Calculated properties

Ca₃Mn₂O₇ (Cmcm) by r2SCAN -> mean electron mass 0.62 m_e
Ta3NbSe8, sheet by LDA -> density of states within about 0.2 eV of the Fermi level 0.409 states/eV per atom
BaCaZr₂O₆ (P4/mmm), at 12 GPa by PBE -> volume 13.7 Å³/atom
Zn₂Al₃ (C2/m), +1% biaxial strain in the (100) plane by PBEsol -> density of states within about 0.2 eV of the Fermi level 0.351 states/eV per atom, energy relative to the unstrained cell 0.595 meV/atom, mean in-plane stress, positive in tension 0.989 GPa
Nb₂Ru₃Co₃ (P4̄m2) by PET-OMat-S (machine-learned potential) -> elastic constant C44 145.0 GPa, Poisson's ratio (Hill average) 0.306, longitudinal speed of sound in a polycrystal 5.967 km/s, transverse speed of sound in a polycrystal 3.153 km/s, elastic Debye temperature 440.0 K
CoCl2, sheet, +3.6% biaxial strain in its plane by MACE-MPA-0 (machine-learned potential) -> energy relative to the unstrained cell 15.95 meV/atom, mean in-plane stress, positive in tension 1.871 N/m
beta-Li₃Sb, +2.4% biaxial strain in the (111) plane, other dimensions held by GLLB-SC -> mean electron mass 0.35 m_e
LiLa2FeO6 (R-3), +1.2% biaxial strain in the (0001) plane by PBEsol -> net moment 0.30 μB/atom
CuTaS₃ (Pnma), -2.25% uniaxial strain along [001], other dimensions held by PBEsol (remark: doubtful) -> hole mass (harmonic mean over directions) 1.849 m_e
InP3O9 (Cc), -1.5% biaxial strain in the (001) plane by PBE -> energy relative to the unstrained cell 2.660 meV/atom, mean in-plane stress, positive in tension -1.750 GPa
CoNi₄Si₁₀ (I4/mmm), -2% uniaxial strain along [100] by SevenNet-l3i5 (machine-learned potential) -> volume 13.2 Å³/atom
Mg₅S₂Se₃ (I4̄m2) by r2SCAN (remark: doubtful: it includes the strain energy of another functional's geometry) -> energy of formation -1.53 eV/atom